Calculations on a Ga atom (bonded to 4 O; 3.41 Å from the defect) at interstitial H (charge -1; as a hydroxyl; nearest metals In at 2.6 Å, Ga at 2.6 Å, Ga at 3.1 Å, In at 3.3 Å and Ga at 3.4 Å) in amorphous InGaZnO4 of low density (5.53 g/cm³) with r²SCAN (remark: such values missed their lab check; a learned potential made the glass; metals trap two of the electrons, and in HSE06 such forms are almost never as stable as charge +1) yield a ⁷¹Ga NMR quadrupolar coupling parameter C_Q of 15.9 MHz and an asymmetry parameter η of the electric field gradient tensor of 0.47.